Calculated properties

At the transition-state theory on rev-vdW-DF2//r2SCAN+rVV10 level, the ligand transfer O* + WOF4 → O-WOF3* + F*, which hands F to a top Zn atom (originally bonded to 3 O) on pristine wurtzite ZnO(10-10) (1.34 nm² cell) (remark: not checked against measurements; a higher saddle may lie on the way) shows a log10(k/s⁻¹) from the adsorbed state at 150 °C of 5.3, a log10(k/s⁻¹) from the adsorbed state at 250 °C of 6.8 and a log10(k/s⁻¹) from the adsorbed state at 350 °C of 7.7. According to transition-state theory on r2SCAN+rVV10, the etch step (*Si)2(*SiBr)SiBr + H2O(g) + H2O(g) → (*Si)2(*SiBr)Si(OH) + HBr(g) + H2O(g) (H2O replacing Br, with a second H2O as the proton's relay) on Si(100)-(2×1), with one Br on each dimer atom (1.18 nm² cell) (remark: this method missed its lab check on barriers; the products lie above the transition state) has a log10(k/s⁻¹) for barrier crossing from the adsorbed state at 25 °C of 0.4, a log10(k/s⁻¹) for barrier crossing from the adsorbed state at 250 °C of 3.5 and a log10(k/s⁻¹) for barrier crossing from the adsorbed state at 600 °C of 5.0. At the transition-state theory on HSE06-D3(BJ)//r2SCAN+rVV10 level, the reaction O-H* + O-AlBr2* → (O)2AlBr* + HBr (later ligand exchange; following O-H* + AlBr3 → O-AlBr2* + HBr; the grafted Al is bonded to one O and one OH of the surface) on amorphous SiO2 surface with an OH density of 4.1 nm⁻² (1.45 nm² cell) (remark: r2SCAN+rVV10 missed its lab check on barriers; one patch of a glass that a learned potential made; the products lie above the transition state) shows a log10(k/s⁻¹) at 100 °C of -4.4, a log10(k/s⁻¹) at 200 °C of -0.6, a log10(k/s⁻¹) at 300 °C of 1.9 and a log10(k/s⁻¹) at 400 °C of 3.6. At the transition-state theory on HSE06-D3(BJ)//r2SCAN+rVV10 with a ωB97M-V cluster correction level, the etch step (*N)2(*NH)Si(CH3) + HF(g) + H2O(g) → (*N)2(*NH)SiF + CH4(g) + H2O(g) (HF replacing CH3, with H2O as the proton's relay) on β-Si3N4(0001) with surface group densities of 6.0 nm⁻² for NH2 and 6.0 nm⁻² for NH (1.50 nm² cell) (remark: r2SCAN+rVV10 missed its lab check on barriers; a proton is already shared or passed in the adsorbed state) shows a log10(k/s⁻¹) for barrier crossing from the adsorbed state at 25 °C of -23.5. According to transition-state theory on HSE06-D3(BJ)//r2SCAN+rVV10, the ligand transfer F* + SiBr4 → Br* + SiFBr3, which hands Br to a top In atom (originally bonded to 3 O and 3 F) on fluorinated bixbyite In2O3(111), with 3.4 F per nm² (1.78 nm² cell) (remark: r2SCAN+rVV10 missed its lab check on barriers; a higher saddle may lie on the way; a lower path may exist; the barrier may be largely the molecule's release from another site; the reagent may bind far more strongly at the surface's O) has a log10(k/s⁻¹) from the adsorbed state at 150 °C of -0.9, a log10(k/s⁻¹) from the adsorbed state at 250 °C of 1.8 and a log10(k/s⁻¹) from the adsorbed state at 350 °C of 3.6. According to transition-state theory on r2SCAN+rVV10, the reaction O-H* + Sn(OMe)4 → O-Sn(OMe)3* + MeOH (first ligand exchange) on OH-terminated amorphous InGaZnO4 (6.9 OH nm⁻²) (1.16 nm² cell) (remark: this method missed its lab check on barriers; one patch of a glass that a learned potential made; the products lie above the transition state) has a log10(k/s⁻¹) from the adsorbed state at 100 °C of 5.8, a log10(k/s⁻¹) from the adsorbed state at 200 °C of 6.9, a log10(k/s⁻¹) from the adsorbed state at 300 °C of 7.7 and a log10(k/s⁻¹) from the adsorbed state at 400 °C of 8.1. At the transition-state theory on rev-vdW-DF2//r2SCAN+rVV10 level, the reaction Si2H6(g) → Si2H5* + H* (dissociative adsorption; Si2H5 goes to the Ge atom and H to the Si atom) at the two atoms of one dimer (bare Si and bare Ge) on clean Si0.5Ge0.5(001)-(2×1) strained to Si (−2.0%) (2.36 nm² cell) (remark: r2SCAN+rVV10 missed its lab check on barriers; one random arrangement of the alloy) shows a log10(k/s⁻¹) from the adsorbed state at 800 °C of 9.8 and a log10(k/s⁻¹) from the adsorbed state at 1000 °C of 10.1. At the transition-state theory on r2SCAN+rVV10 level, the reaction O-H* + Cu(dmap)2 → O-Cu(dmap)* + Hdmap (first ligand exchange; dmap = 1-dimethylamino-2-propoxo) on hydroxylated monoclinic HfO2(-111), with 2.3 terminal OH and 2.3 bridging OH per nm² (1.31 nm² cell) (remark: this method missed its lab check on barriers; the products lie above the transition state) shows a log10(k/s⁻¹) from the adsorbed state at 100 °C of 11.0, a log10(k/s⁻¹) from the adsorbed state at 200 °C of 11.4, a log10(k/s⁻¹) from the adsorbed state at 300 °C of 11.6 and a log10(k/s⁻¹) from the adsorbed state at 400 °C of 11.8. According to transition-state theory on RPBE//r2SCAN+rVV10, the reaction GaCl3(g) → GaCl2* + Cl* (dissociative adsorption; GaCl2 goes to the As atom and Cl to the In atom) at two bonded surface atoms (bare In and bare As) on bare InAs(110) surface (1.57 nm² cell) (remark: r2SCAN+rVV10 missed its lab check on barriers) has a log10(k/s⁻¹) from the adsorbed state at 400 °C of 8.2, a log10(k/s⁻¹) from the adsorbed state at 550 °C of 9.1 and a log10(k/s⁻¹) from the adsorbed state at 700 °C of 9.7. According to transition-state theory on rev-vdW-DF2//r2SCAN+rVV10, the reaction AsH2C(CH3)3(g) → AsHC(CH3)3* + H* (dissociative adsorption) at the two atoms of one dimer (bare Ge and bare Ge) on otherwise Cl-passivated Ge(001)-2×1 surface (2.56 nm² cell) (remark: r2SCAN+rVV10 missed its lab check on barriers) has a log10(k/s⁻¹) from the adsorbed state at 300 °C of 4.6, a log10(k/s⁻¹) from the adsorbed state at 400 °C of 5.9 and a log10(k/s⁻¹) from the adsorbed state at 500 °C of 6.8. At the transition-state theory on HSE06-D3(BJ)//r2SCAN+rVV10 level, the etch step *Zr + *OH + HI(g) → *Zr-I + H2O(g) (HI turning OH into H2O) on hydroxylated monoclinic ZrO2(001) (7.5 nm⁻² bridging OH) (1.07 nm² cell) (remark: not checked against measurements; a barrierless path may exist; the products lie above the transition state) shows a log10(k/s⁻¹) for barrier crossing from the adsorbed state at 25 °C of 10.3, a log10(k/s⁻¹) for barrier crossing from the adsorbed state at 250 °C of 10.9 and a log10(k/s⁻¹) for barrier crossing from the adsorbed state at 600 °C of 11.2. At the transition-state theory on ωB97M-V//r2SCAN+rVV10 level, the reaction C2H5* + H* → C2H6(g) (recombinative desorption) at two top atoms that face each other across a trough (In-C2H5 and P-H) on otherwise clean (110)-oriented InP surface (1.47 nm² cell) (remark: r2SCAN+rVV10 missed its lab check on barriers) shows a log10(k/s⁻¹) at 400 °C of 2.9, a log10(k/s⁻¹) at 550 °C of 4.7 and a log10(k/s⁻¹) at 700 °C of 5.9. At the transition-state theory on RPBE//r2SCAN+rVV10 level, the etch step *WO2F + *F → WO2F2(g) (the W is an adatom, and takes F from the terrace) on W(110) with a terrace F density of 0.9 per nm² (1.13 nm² cell) (remark: not checked against measurements; a higher saddle may lie on the way; the products lie above the transition state; the saddle may be that of another motion) shows a log10(k/s⁻¹) for barrier crossing at 25 °C of 11.0, a log10(k/s⁻¹) for barrier crossing at 250 °C of 11.7 and a log10(k/s⁻¹) for barrier crossing at 600 °C of 12.0. According to transition-state theory on rev-vdW-DF2//r2SCAN+rVV10, the reaction WCl4* → WCl3* + Cl* (further dissociation; following WCl5 → WCl4* + Cl*; the grafted W is bonded to three Pt of the surface) on Pt(111) surface, no adsorbates or surface termination groups (1.07 nm² cell) (remark: not checked against measurements; its electronic state is in doubt) has a log10(k/s⁻¹) at 100 °C of 10.1, a log10(k/s⁻¹) at 200 °C of 10.6, a log10(k/s⁻¹) at 300 °C of 11.0 and a log10(k/s⁻¹) at 400 °C of 11.2. According to transition-state theory on r2SCAN+rVV10, the reaction O-TaCl4* + H2O → O-TaCl3(OH)* + HCl (co-reactant's ligand exchange; following O-H* + TaCl5 → O-TaCl4* + HCl; the grafted Ta is bonded to one O and two OH of the surface) on hydroxylated α-Al2O3(0001) slab carrying 15.3 bridging OH groups per square nanometre (1.37 nm² cell) (remark: this method missed its lab check on barriers; a higher saddle may lie on the way; a lower path may exist) has a log10(k/s⁻¹) from the adsorbed state at 300 °C of 4.0 and a log10(k/s⁻¹) from the adsorbed state at 400 °C of 5.1. According to transition-state theory on rev-vdW-DF2//r2SCAN+rVV10, the etch step *TaF3 + *F → TaF4(g) (the Ta is an adatom, and takes F from the terrace) on Ta(110) with a terrace F density of 0.8 per nm² (1.23 nm² cell) (remark: not checked against measurements; a higher saddle may lie on the way; its electronic state is in doubt; the products lie above the transition state) has a log10(k/s⁻¹) for barrier crossing at 25 °C of 4.9, a log10(k/s⁻¹) for barrier crossing at 250 °C of 8.2 and a log10(k/s⁻¹) for barrier crossing at 600 °C of 9.9. At the transition-state theory on r2SCAN+rVV10 level, the reaction AsH2C(CH3)3(g) + Cl* → AsHC(CH3)3* + HCl(g) (exchange with a surface group; the molecule's H atom bonds to the surface group's Cl atom, and the rest of the molecule stays on the surface) at a surface Ga atom at the trench's edge on otherwise clean GaAs(001) with the β2(2×4) reconstruction (a neighbouring As bears H, 2.55 nm² cell) (remark: not checked against measurements; a higher saddle may lie on the way; a lower path may exist; the barrier may be largely the molecule's release from another site) shows a log10(k/s⁻¹) from the adsorbed state at 400 °C of -3.3, a log10(k/s⁻¹) from the adsorbed state at 550 °C of -0.4 and a log10(k/s⁻¹) from the adsorbed state at 700 °C of 1.7. At the transition-state theory on rev-vdW-DF2//r2SCAN+rVV10 level, the reaction CH3* + H* → CH4(g) (recombinative desorption) at two bonded surface atoms (In-CH3 and As-H) on otherwise clean GaAs(110) (1.35 nm² cell) (remark: r2SCAN+rVV10 missed its lab check on barriers; a higher saddle may lie on the way) shows a log10(k/s⁻¹) at 400 °C of 2.2, a log10(k/s⁻¹) at 550 °C of 4.2 and a log10(k/s⁻¹) at 700 °C of 5.5. According to transition-state theory on HSE06-D3(BJ)//r2SCAN+rVV10, the reaction O-H* + O-Ti(OH)3* → (O)2Ti(OH)2* + H2O (condensation; following O-H* + TiCl4 → O-TiCl3* + HCl and then O-TiCl3* + H2O → O-TiCl2(OH)* + HCl and then O-TiCl2(OH)* + H2O → O-TiCl(OH)2* + HCl and then O-TiCl(OH)2* + H2O → O-Ti(OH)3* + HCl; the grafted Ti is bonded to two O of the surface) on OH-terminated anatase TiO2(001) with 4.7 terminal OH groups per nm² (1.28 nm² cell) (remark: not checked against measurements; the products lie above the transition state) has a log10(k/s⁻¹) at 100 °C of 6.9, a log10(k/s⁻¹) at 200 °C of 8.0, a log10(k/s⁻¹) at 300 °C of 8.8 and a log10(k/s⁻¹) at 400 °C of 9.3. At the transition-state theory on RPBE//r2SCAN+rVV10 level, the etch step *SH + *SH → *S + H2S(g) (H2S forming from SH and a neighbouring SH; once the site has reacted with 2 HBr) on zinc-blende-structure ZnS(110), clean (1.22 nm² cell) (remark: not checked against measurements; the initial surface may have a lower form) shows a log10(k/s⁻¹) for barrier crossing at 25 °C of -3.2, a log10(k/s⁻¹) for barrier crossing at 250 °C of 3.9 and a log10(k/s⁻¹) for barrier crossing at 600 °C of 7.6. At the transition-state theory on r2SCAN+rVV10 level, the etch step *RuO2 + *F → RuO2F(g) (the Ru is an adatom, and takes F from the terrace) on Ru(10-10) with a terrace F density of 9.8 per nm² (0.92 nm² cell) (remark: not checked against measurements; r2SCAN+rVV10's magnetism here may be an artefact; the products lie above the transition state) shows a log10(k/s⁻¹) for barrier crossing at 25 °C of 11.5, a log10(k/s⁻¹) for barrier crossing at 250 °C of 12.0 and a log10(k/s⁻¹) for barrier crossing at 600 °C of 12.3. According to transition-state theory on RPBE//r2SCAN+rVV10, the etch step *IrF5 + *F → IrF6(g) (the Ir is an adatom, and takes F from the terrace) on Ir(111) with a terrace F density of 8.8 per nm² (1.02 nm² cell) (remark: not checked against measurements; a lower path may exist; a structure isn't fully relaxed; its electronic state is in doubt; the path was followed in a higher electronic state) has a log10(k/s⁻¹) for barrier crossing at 25 °C of -5.5, a log10(k/s⁻¹) for barrier crossing at 250 °C of 2.5 and a log10(k/s⁻¹) for barrier crossing at 600 °C of 6.8. At the transition-state theory on RPBE//r2SCAN+rVV10 level, the reaction C2H5* + H* → C2H6(g) (recombinative desorption) at two neighbouring top atoms (In-C2H5 and In-H) on (0001) surface of InN, hydrogen-terminated away from the reaction site (H on three top atoms in four, 1.30 nm² cell) (remark: r2SCAN+rVV10 missed its lab check on barriers) shows a log10(k/s⁻¹) at 400 °C of 1.3, a log10(k/s⁻¹) at 550 °C of 3.5 and a log10(k/s⁻¹) at 700 °C of 5.0.